A neutral C interstitial in K2FeC4O4 [Fddd] (44-atom cell) was studied in DFT-r2SCAN, where its theoretical largest E_g near the Fermi energy equals 1.888 eV and its theoretical E_LUMO − E_HOMO equals 1.888 eV.
Within DFT-HSE06, a (1 0 0)-oriented CaRhSb2 surface [P4/nmm] (10.8 Å film) (remark: doubtful) is found to have a workfunction of 4.12 eV.
Ba2AgZn7 [P-4m2] was studied in r²SCAN+D4, where its density of states N(E) averaged over approximately E_F ± 0.4 eV equals 0.572 states/eV per atom.
Within HSE12, a substitutional Br impurity at the P site in wurtzite boron monophosphide (6.25% Br) (remark: doubtful: the cell's symmetry or starting geometry may have kept it from a lower structure) is found to have a theoretical largest E_g near the Fermi energy of 1.094 eV and a theoretical E_LUMO − E_HOMO of 0.330 eV. Experimentally, undoped BP (sphalerite) has a band gap of 2.1 eV (298 K, approximate).
Within r²SCAN+D3(BJ), a (11-20)-oriented 4H hexagonal metallic silver surface (7.2 Å film) (remark: doubtful) is found to have a density of states N(E) averaged over approximately E_F ± 0.2 eV of 0.203 states/eV per atom.
Within DFT-HSE06, a substitutional Bi impurity at the Sn site in SnTi3O7 [P21/m] (1 in 4) (remark: doubtful: it includes the strain energy of another functional's geometry) is found to have an energy of substitution of 1.21 eV.
a (0 0 1)-oriented scheelite-type gadolinium orthovanadate surface (5.6 Å film) was studied in DFT-PBEsol, where its theoretical band gap equals 3.00 eV.
a (0001)-oriented VPt3 surface [P63/mmc] (6.7 Å film) was studied in DFT-PBEsol, where its magnetization M equals 0.01 μB/atom.
Within MACE-MPA-0 (machine-learned potential), a substitutional Sr impurity at the Ba site in Ba2CuN2 [I4/mmm] (1 in 10) is found to have an energy of substitution of -0.10 eV.
Within DFT-HSE06, neutral antisite Y on the Rh sublattice (site 2 of 3) in La2YRh4Sb3 [P-4m2] (30-atom cell) is found to have a density of states N(E) averaged over approximately E_F ± 0.4 eV of 0.418 states/eV per atom.
Within DFT-PBEsol, a substitutional Sb impurity at the Si site in Fe2Si (diiron silicide) [P-3m1] (1 in 12) is found to have an energy of substitution of 2.72 eV.
Within DFT-HSE06, the (11-20) surface of Ru2CoNi3 [P3m1] (5.2 Å film) is found to have a theoretical band gap of 0.00 eV.